| crystal | system | method | remark | Si–O distance (attacked atom to the molecule's O) [angstrom] |
|---|---|---|---|---|
| hydrogenated amorphous silicon carbonitride (a-SiCN:H, 39 at.% H, Si₃₆N₂₂C₂₈H₅₄ cell) | reaction Si-CH3 + CH3OH → Si-OCH3 + CH4 of one molecule with one Si-CH3 bond, once the molecule has reacted with one 1.86 Å bond taken as typical, where the attacked silicon was bonded to 3 N and 1 C and the departing carbon to 3 H and 1 Si, making angles of 109°, 112° and 113° with the bond | r2SCAN+rVV10 | the glass is a bond-switching model | 1.64 |